Computed values

- calcium titanate (010) [Pnma] with a TmTl(100) [Pm-3m] overlayer, lattice match 4: r²SCAN+rVV10 shortest distance across 2.27 Å, interface dipole -0.442 eV
- Pb0.5Ba0.5TiO3/KNb0.5Ta0.5O3 interface on a (001) Pb0.5Ba0.5TiO3 substrate: a dielectric-dependent hybrid+SOC (remark: this method failed a lab check: barrier for electrons) electron barrier from the first layer into the second -0.149 eV
- interface between amorphous P2Si2O9 and gallium nitride: dielectric-dependent PBE0 (remark: a learned potential made the glass) theoretical insulator gap 9.20 eV
- niobium diselenide contact to 1L-PtTe2: r²SCAN+rVV10 unrelaxed work of separation 0.360 J/m², spacing 3.24 Å, work function of the contact 5.81 eV, change of vacuum level on adding the sheet -0.958 eV